formula & case & method & remark & per-cell infrared absorption intensity for light polarized normal to the surface [km/mol] \\
\hline
amorphous InGaZnO4 with 6.9 OH per nm² & band of the bend of OH bonded to two Zn (mixed with the bend of OH bonded to Ga; bend of OH bonded to Al and Zn; the higher in wavenumber of 2 such; one mode per cell) at the reacting site after the step O-AlCl2* + H2O → O-AlCl(OH)* + HCl (earlier: AlCl3 monomer binds at O-H and loses Cl as HCl), 1.2 nm² cell & DFT (PBEsol) & not checked against measurements; one small patch, and a learned potential made the glass; the product may have lower forms & 12 \\